First-principles data

Formula, Space group, System, Method, Remark, Result
In2Ga3Sb3As2, R3m, -, r2SCAN meta-GGA, without LO-TO splitting, highest optical phonon frequency at Γ 247 cm⁻¹
TbMn2B2, I4/mmm, -, HSE06 hybrid DFT, not the ground state, net spin moment 2.77 μ_B/atom
Au3Cr, Pm-3m, -, PBEsol+DMFT, -, highest long-lived on-site d-electron moment in the paramagnetic (PM) phase 4.529 μB; largest unscreened (instantaneous) d-shell local moment 4.584 μB
Pb3Zn2SeTe4, R3m, -, r2SCAN meta-GGA, doubtful: it includes the strain energy of another functional's geometry, heat of formation -0.39 eV/atom
Sn3Ge2CPb2, R3m, -, rev-vdW-DF2, doubtful: the cell and its end members may not have kept one structure, energy relative to the composition-weighted average of Sn3Ge3Pb2 and Sn3C3Pb2 in their R3m forms 151.3 meV/atom
AlZnMgCa, F-43m, at 4.5 gigapascals, DFT-LDA, -, electronic density of states near the Fermi level (within about 0.2 eV) 0.283 states/eV per atom; mean carrier speed at the Fermi energy 9.316 10⁵ m/s
Zr4CN3, I4/mmm, -, PET-OMat-S (machine-learned potential), -, GH 147.5 GPa; E_VRH 365.9 GPa; C11 486.5 GPa; C12 111.7 GPa; C13 111.4 GPa; C33 470.7 GPa
SnCu2Au2Sb, I4mm, -, r2SCAN+SOC, -, electronic density of states near the Fermi level (within about 0.2 eV) 0.289 states/eV per atom